interstitial H at the (101) twin boundary in C54 TiSi2, one solute atom per 0.80 nm², with a the shortest axis and c the longest; RPBE (remark: not checked against measurements); ground-state-site segregation energy from an interstitial site in bulk TiSi2 (negative if energetically favourable): 0.08 eV